DFT results

Formula, Symmetry, Method, Result
Zn2P2Se6, #148, "a calculation of effective masses (r2SCAN on HSE06+D3's structure, without spin-orbit coupling)", m_h* along the lightest direction 0.47 m_e; splitting between the top two valence bands at the VBM 0.65 eV; minimum interband spacing to the next-higher band over near-edge electron states 0.75 eV; closest approach in energy of the top valence band to the next lower band around the VBM 0.36 eV; energy separation between the CBM and the opposite-spin conduction band edge 0.00 eV; energy separation between the VBM and the opposite-spin valence band edge 0.00 eV
ZnWO2Cl4, #8, r2SCAN+D4, m_h* along the lightest direction 1.07 m_e; highest hole effective mass in any crystal direction 15.98 m_e; splitting between the top two valence bands at the VBM 0.11 eV; mean in-plane effective mass of electrons m_e* 1.78 m_e
dolomite-type SrSn(BO3)2, -, "a calculation of effective masses (r2SCAN on HSE06's structure, without spin-orbit coupling)", m_h* along the lightest direction 2.89 m_e; highest hole effective mass in any crystal direction 9.30 m_e; splitting between the top two valence bands at the VBM 0.34 eV; minimum interband spacing to the next-higher band over near-edge electron states 2.59 eV; closest approach in energy of the top valence band to the next lower band around the VBM 0.08 eV
inverse spinel MgGa2O4, #74, "a calculation of effective masses (r2SCAN on HSE06's structure, without spin-orbit coupling)", m_h* along the lightest direction 0.76 m_e; highest hole effective mass in any crystal direction 16.41 m_e; splitting between the top two valence bands at the VBM 0.15 eV; minimum interband spacing to the next-higher band over near-edge electron states 2.60 eV; closest approach in energy of the top valence band to the next lower band around the VBM 0.07 eV
KTaO3, Pm-3m, "a calculation of effective masses (r2SCAN on HSE06's structure, without spin-orbit coupling)", m_h* along the lightest direction 2.01 m_e; highest hole effective mass in any crystal direction 2.01 m_e; splitting between the top two valence bands at the VBM 0.00 eV; minimum interband spacing to the next-higher band over near-edge electron states 0.00 eV; closest approach in energy of the top valence band to the next lower band around the VBM 0.00 eV
LiSn(CN2)N, #156, "a calculation of effective masses (r2SCAN on HSE06's structure, without spin-orbit coupling)", m_h* along the lightest direction 2.87 m_e; highest hole effective mass in any crystal direction 41.58 m_e; splitting between the top two valence bands at the VBM 0.00 eV; r2SCAN minimum direct CB1–CB2 splitting near the CBM 5.00 eV; closest approach in energy of the top valence band to the next lower band around the VBM 0.00 eV
HfSnO4, #18, "a calculation of effective masses (r2SCAN on HSE06's structure, without spin-orbit coupling)", m_h* along the lightest direction 3.23 m_e; highest hole effective mass in any crystal direction 9.01 m_e; splitting between the top two valence bands at the VBM 0.12 eV; minimum interband spacing to the next-higher band over near-edge electron states 1.49 eV; closest approach in energy of the top valence band to the next lower band around the VBM 0.00 eV
ε-MoO3, -, r2SCAN+D4, m_h* along the lightest direction 0.92 m_e; splitting between the top two valence bands at the VBM 0.00 eV; mean in-plane effective mass of electrons m_e* 0.72 m_e
NaMgAs, #62, "a calculation of effective masses (r2SCAN on HSE06's structure, without spin-orbit coupling)", m_h* along the lightest direction 0.52 m_e; highest hole effective mass in any crystal direction 1.73 m_e; splitting between the top two valence bands at the VBM 0.17 eV; minimum interband spacing to the next-higher band over near-edge electron states 0.80 eV; closest approach in energy of the top valence band to the next lower band around the VBM 0.00 eV; r2SCAN mean effective mass m* of the heavier carrier type 0.94 m_e
Sr4As2O, #139, "a calculation of effective masses (r2SCAN on HSE06's structure, without spin-orbit coupling)", m_h* along the lightest direction 0.80 m_e; highest hole effective mass in any crystal direction 1.62 m_e; splitting between the top two valence bands at the VBM 0.00 eV; minimum interband spacing to the next-higher band over near-edge electron states 0.60 eV; closest approach in energy of the top valence band to the next lower band around the VBM 0.00 eV; r2SCAN mean effective mass m* of the heavier carrier type 0.97 m_e
Cs2IrTlH6, Fm-3m, "a calculation of effective masses (r2SCAN on HSE06's structure, without spin-orbit coupling)", m_h* along the lightest direction 16.11 m_e; highest hole effective mass in any crystal direction 16.11 m_e; splitting between the top two valence bands at the VBM 0.00 eV; minimum interband spacing to the next-higher band over near-edge electron states 0.00 eV; closest approach in energy of the top valence band to the next lower band around the VBM 0.00 eV; energy separation between the CBM and the opposite-spin conduction band edge 0.00 eV
Pb2InTaO6, #146, "a calculation of effective masses (r2SCAN on HSE06's structure, without spin-orbit coupling)", m_h* along the lightest direction 1.42 m_e; highest hole effective mass in any crystal direction 1.99 m_e; splitting between the top two valence bands at the VBM 0.68 eV; minimum interband spacing to the next-higher band over near-edge electron states 1.06 eV; closest approach in energy of the top valence band to the next lower band around the VBM 0.24 eV
CuTe2Br, #14, "a calculation of effective masses (r2SCAN on HSE06+D3's structure, without spin-orbit coupling)", m_h* along the lightest direction 1.20 m_e; highest hole effective mass in any crystal direction 2.30 m_e; splitting between the top two valence bands at the VBM 0.27 eV; minimum interband spacing to the next-higher band over near-edge electron states 0.12 eV; closest approach in energy of the top valence band to the next lower band around the VBM 0.00 eV
CdZnSi2As4, I-4, "a calculation of effective masses (r2SCAN on HSE06's structure, without spin-orbit coupling)", m_h* along the lightest direction 0.33 m_e; highest hole effective mass in any crystal direction 0.47 m_e; splitting between the top two valence bands at the VBM 0.13 eV; minimum interband spacing to the next-higher band over near-edge electron states 0.21 eV; closest approach in energy of the top valence band to the next lower band around the VBM 0.06 eV; energy separation between the CBM and the opposite-spin conduction band edge 0.00 eV
Cs2SbCl6, I41/amd, "a calculation of effective masses (r2SCAN on HSE06's structure, without spin-orbit coupling)", m_h* along the lightest direction 1.87 m_e; highest hole effective mass in any crystal direction 4.48 m_e; splitting between the top two valence bands at the VBM 0.53 eV; minimum interband spacing to the next-higher band over near-edge electron states 0.00 eV; closest approach in energy of the top valence band to the next lower band around the VBM 0.15 eV; energy separation between the CBM and the opposite-spin conduction band edge 0.00 eV
NaYGe2N4, #82, "a calculation of effective masses (r2SCAN on LDA's structure, without spin-orbit coupling)", "m_h* along the lightest direction 0.49 m_e; highest hole effective mass in any crystal direction 2.45 m_e; m*_DOS,h 1.55 m_e; splitting between the top two valence bands at the VBM 0.77 eV; closest approach in energy of the top valence band to the next lower band around the VBM 0.66 eV"
CuScS2, #156, "a calculation of effective masses (r2SCAN on HSE06's structure, without spin-orbit coupling)", m_h* along the lightest direction 0.78 m_e; highest hole effective mass in any crystal direction 1.20 m_e; splitting between the top two valence bands at the VBM 0.00 eV; minimum interband spacing to the next-higher band over near-edge electron states 1.44 eV; closest approach in energy of the top valence band to the next lower band around the VBM 0.00 eV
O3-type NaFeO2, -, r2SCAN+U, m_h* along the lightest direction 2.06 m_e; splitting between the top two valence bands at the VBM 0.00 eV; energy separation between the CBM and the opposite-spin conduction band edge 0.00 eV; energy separation between the VBM and the opposite-spin valence band edge 0.00 eV
chalcopyrite MgSiAs2, -, "a calculation of effective masses (r2SCAN on HSE06's structure, without spin-orbit coupling)", m_h* along the lightest direction 0.27 m_e; highest hole effective mass in any crystal direction 0.56 m_e; splitting between the top two valence bands at the VBM 0.28 eV; minimum interband spacing to the next-higher band over near-edge electron states 0.65 eV; closest approach in energy of the top valence band to the next lower band around the VBM 0.20 eV; r2SCAN mean effective mass m* of the heavier carrier type 0.42 m_e
YZrTaO6, #9, r2SCAN, "m_h* along the lightest direction 0.68 m_e; m*_DOS,h 4.13 m_e; splitting between the top two valence bands at the VBM 0.40 eV; closest approach in energy of the top valence band to the next lower band around the VBM 0.27 eV; energy separation between the VBM and the opposite-spin valence band edge 0.00 eV"
orthorhombic perovskite RbNbO3, -, "a calculation of effective masses (r2SCAN on HSE06's structure, without spin-orbit coupling)", m_h* along the lightest direction 1.53 m_e; highest hole effective mass in any crystal direction 2.63 m_e; splitting between the top two valence bands at the VBM 0.06 eV; minimum interband spacing to the next-higher band over near-edge electron states 0.42 eV; closest approach in energy of the top valence band to the next lower band around the VBM 0.06 eV
TlOH, Cmc21, "a calculation of effective masses (r2SCAN on HSE06+D3's structure, without spin-orbit coupling)", m_h* along the lightest direction 0.57 m_e; highest hole effective mass in any crystal direction 1.11 m_e; splitting between the top two valence bands at the VBM 1.44 eV; minimum interband spacing to the next-higher band over near-edge electron states 0.42 eV; closest approach in energy of the top valence band to the next lower band around the VBM 1.26 eV
α-LiAlO2, R-3m, "a calculation of effective masses (r2SCAN on HSE06's structure, without spin-orbit coupling)", m_h* along the lightest direction 0.91 m_e; highest hole effective mass in any crystal direction 4.09 m_e; splitting between the top two valence bands at the VBM 0.37 eV; minimum interband spacing to the next-higher band over near-edge electron states 1.87 eV; closest approach in energy of the top valence band to the next lower band around the VBM 0.04 eV
Sn2SeS, #31, "a calculation of effective masses (r2SCAN on HSE06+D3's structure, without spin-orbit coupling)", m_h* along the lightest direction 0.11 m_e; highest hole effective mass in any crystal direction 4.00 m_e; splitting between the top two valence bands at the VBM 0.58 eV; minimum interband spacing to the next-higher band over near-edge electron states 0.56 eV; closest approach in energy of the top valence band to the next lower band around the VBM 0.17 eV